1. zinc-blende BAs, B-site vanadium, in its lowest form at each charge: HSE06 hybrid DFT (remark: not checked against measurements) ΔE_f (q = 0) at a hydrostatic volume change ΔV/V_0 = -1.5% 248 meV, ΔE_f (q = 0) at a hydrostatic volume change ΔV/V_0 = +1.5% -242 meV, formation energy shift for q = 0 under -2% in-plane biaxial strain on (001), energetically preferred orientation 477 meV, formation energy shift for q = 0 under +2% in-plane biaxial strain on (001), energetically preferred orientation -508 meV, formation enthalpy change of the defect in charge state 0 with uniaxial loading along [110] to -1% strain, preferred orientation 118 meV, formation enthalpy change of the defect in charge state 0 with uniaxial loading along [110] to +1% strain, preferred orientation -126 meV
2. Sn-doped InGaZnO4 (R3m, 25% of Zn sites substituted, 3.1×10²¹ cm⁻³), crystal with Ga and Zn in separate layers, periodic array of neutral dopants, at the undoped r2SCAN lattice, site symmetry m, no spin-orbit coupling: HSE06 on r2SCAN geometries (remark: not checked against measurements; the host is distorted throughout the cell; another form is close in energy, and other methods may prefer it; the valence band edge is ill-defined) dopant-induced energy shift of the lowest-lying state split from the valence-band edge -0.505 eV, share of the valence-band-edge spectral weight in the lowest split level 17 %, dopant-induced energy shift of the second-lowest-lying state split from the valence-band edge -0.331 eV, share of the valence-band-edge spectral weight in the second-lowest split level 25 %, doping-induced shift of the third-lowest split valence band edge level -0.155 eV, weight of the third-lowest level split from the VBM 20 %
3. interstitial H near the interface of amorphous Al2O3 on ZnO(11-20), 1.9 Å into the amorphous Al2O3 from interface 1, bonded to 1 O at charge +1, bonded to 1 Al at charge -1: r2SCAN meta-GGA (remark: one site in one model; one charge is only metastable; the same calculation in HSE06 missed its lab check) defect transition level (+1/0) above E_V of ZnO 4.29 eV, defect transition level (+1/-1) above E_V of ZnO 2.56 eV
4. amorphous mixed oxide of indium, gallium and zinc in the atomic proportions 1:1:2, O atom (bonded to 2 In and 1 Ga; 3.97 Å from the defect) at interstitial H (charge +1; as a hydroxyl; nearest metals Zn at 2.3 Å, Zn at 2.4 Å, Ga at 2.8 Å, Zn at 3.1 Å and Ga at 3.2 Å): r2SCAN meta-GGA (remark: not checked against measurements; a learned potential made the glass; without the cell's charged background, about 0.2 eV higher per unit of positive charge; with the core hole its sign may differ) O 1s XPS binding energy shift (initial-state approximation) referenced to the mean of all O sites in the defect-free film 0.07 eV, change in the atom's initial-state O 1s binding energy on introducing the defect -0.03 eV
5. O_i near the SiO2/GaN(1-100) interface, 0.5 Å into the amorphous SiO2 from interface 1, bonded to 2 Si at charge 0, bonded to 2 Si at charge -2: HISS (remark: one site in one model; the defect moves or rebonds away from this site; not converged with the cell's size; the same calculation in HSE06 missed its lab check) defect transition level (0/-2) above E_V of GaN 3.29 eV
6. amorphous mixed oxide of indium, gallium and zinc in the atomic proportions 5:1:6, In atom (neighbours O at 2.18, 2.19, 2.20, 2.25 and 2.28 Å; H at 2.06 Å; nearest metal Zn at 2.90 Å; 2.06 Å from the defect) at an O vacancy holding one H (charge 0; as H on metal; the missing O was bonded to 2 In and 2 Zn; nearest metals Zn at 1.9 Å, In at 2.0 Å, In at 2.0 Å, Zn at 2.3 Å and Zn at 3.1 Å): r2SCAN meta-GGA (remark: not checked against measurements; a learned potential made the glass; it may ionize in a larger cell; this method's Ga and In couplings were 30 to 70% too small in two measured radicals; the isotropic part lacks core polarization; this form is never the stable one in HSE06) A_iso(¹¹⁵In) 177 MHz, ¹¹⁵In HFCC (smallest-magnitude principal component) 166 MHz, intermediate-magnitude principal value of the ¹¹⁵In hyperfine tensor 167 MHz, ¹¹⁵In HFCC (largest-magnitude principal component) 197 MHz
7. ordered Hf0.5Zr0.5O2 (space group Pc), Ta–Ga defect pair (Ta_Hf–Ga_Hf), polar orthorhombic phase, Hf and Zr in alternate (001) planes, charge -1, spin 1/2, about C1 symmetry, nucleus: Ta with 7 O at 1.98 to 2.33 Å, part of the defect and with the most spin: DD-PBE0 on HSE06 geometries (remark: transition-metal guests' couplings missed their lab check; the orbital term is left out, and may be large; the isotropic part lacks core polarization) axial component b of the ¹⁸¹Ta hyperfine tensor (A∥ = A_iso + 2b) -75.7 MHz
8. adsorbate-free Al(111) surface, ordered monolayer of the sulfonic acid C10H5F17O3S (R-SO3H → RSO3* + ½ H2, R = 1H,1H,2H,2H-perfluorodecyl), 2.42 molecules per nm², 1 per cell: rev-vdW-DF2 (remark: this kind of calculation missed its lab check) monolayer thickness (top atom of the uncoated surface to top atom of the molecules, excluding H) 11.4 Å
9. polar orthorhombic (Pca21) HfO2 with Y on 6.25% of the cation sites and compensating vacancies on 1.56% of the O sites, (001) film at +3% biaxial strain, one quasi-random Hf30Y2O63 cell, uniform polarization reversal with oxygen crossing the cation planes, through Pbcm: DFT (PBEsol) (remark: not checked against measurements) activation barrier for ferroelectric switching 171.1 meV per formula unit, energy of the switched state relative to the initial state, with the dopant sites unchanged 4.2 meV per formula unit, spontaneous polarization P_s (half the switched charge along c) 72.5 μC cm⁻²
10. vacant O site near the amorphous Al2O3/monolayer MoS2 interface, 2.6 Å into the amorphous Al2O3 from interface 2, at a site bonded to 3 Al: r2SCAN+rVV10 (remark: one site in one model; shallow levels aren't counted; a nearby site is lower; a lower state of another sort isn't counted; a lower structure may be missing) stable charge q (E_F at the ML MoS2 VBM) 2 e, stable charge state with the Fermi level at the conduction band minimum of monolayer MoS2 1 e
11. cubic GaP, Te–O defect pair (Te_P–O_P), charge +1, spin 1/2, about C1 symmetry, nucleus: Ga with 1 O at 1.95 Å, 2 P at 2.34 to 2.37 Å and 1 Te at 2.67 Å, 3.76 Å from the atom with the most spin: HSE06 hybrid DFT (remark: this charge is never the stable one) Voronoi spin population of the atom 0.035 electrons, s-projected spin magnetization within the atom's PAW sphere 0.007 electrons, p-projected spin magnetization within the atom's PAW sphere 0.011 electrons, atomic d spin population ρ_d (PAW sphere) 0.001 electrons
12. α-cristobalite SiO2(101) with a single-silanol density of 4.9 nm⁻², band of the Mo-O stretch of O bonded to Mo and Si (mixed with the Si-O stretch of O bonded to Mo and Si; one mode per cell) at the reacting site after the step O-MoCl4* + SiH4 → O-MoHCl3* + SiH3Cl (earlier: MoCl5 binds at O-H and loses Cl as HCl), 1.6 nm² cell: rev-vdW-DF2 (remark: not checked against measurements; the product may have lower forms) IR intensity per cell with the field normal to the surface 450 km/mol
13. second transition state in the aqueous cleavage of the Hf-N bond of Hf(NH2)3-NHHf(NH2)3 (a cluster model of a nitrogen-rich nitride of Hf) by H2O2 (keeping its O-O bond), 3 further explicit waters, etchant at 1 mol/L, a path on which the metal first binds the new group; at this point: H transfer: B3LYP-D4/C-PCM Hf–N distance to the leaving group 2.353 Å, magnitude of the imaginary frequency ν‡ 654 cm⁻¹
14. diamond cubic Si (space group Fd-3m), Sb–As defect pair (Sb_Si–As_Si), net spin 0 μB at charge +2 and 1 μB at charge +1: HISS (remark: the pair isn't bound at some charges; such values missed their lab check) vertical emission energy for recombination of a conduction band electron with the defect in charge state +2 0.33 eV, vertical defect-to-conduction-band transition energy, initial charge +1 0.55 eV, vertical emission energy for recombination of a valence band hole with the defect in charge state +1 0.87 eV, vertical optical ionization energy, hole to the valence band, initial charge state +2 1.09 eV
15. Ga1 In1 O4 Zn1 (space group P2/m), vacancy–Sn defect pair (Vac_In–Sn_Ga), with its cations ordered, on the In site with 6 O neighbours at a mean 2.19 Å, net spin 1 μB at charge -1 and 0 μB at charge -2: HISS (remark: the same atoms are lower as another defect; such values missed their lab check) structural relaxation energy of the q = -1 state from the atomic positions of the q = -2 state 1.27 eV, dimensionless Huang–Rhys coupling constant S for the defect relaxing in charge state -1 from its charge -2 geometry 39, ħΩ (charge -1, -1/-2 configuration coordinate) 28 meV, structural relaxation energy of the q = -2 state from the atomic positions of the q = -1 state 1.37 eV, dimensionless Huang–Rhys coupling constant S for the defect relaxing in charge state -2 from its charge -1 geometry 37, ħΩ (charge -2, -1/-2 configuration coordinate) 33 meV
16. gaseous MoCp2(OH)2, name: bis(cyclopentadienyl)dihydroxomolybdenum: binary-encounter-Bethe (BEB) theory on G0W0 levels//ωB97X-D3(BJ) (remark: not checked against measurements) Maxwellian electron-impact ionization rate coefficient at T_e = 2 eV 2.1e-15 m³/s, Maxwellian electron-impact ionization rate coefficient at T_e = 3 eV 1.2e-14 m³/s, Maxwellian electron-impact ionization rate coefficient at T_e = 5 eV 6e-14 m³/s, Maxwellian electron-impact ionization rate coefficient at T_e = 10 eV 2.7e-13 m³/s